PET-OMat-S (machine-learned potential) gives CaCrMnP2 (I-4m2) (+1.5% biaxial strain in the (100) plane) a volume of 16.1 Å³ per atom.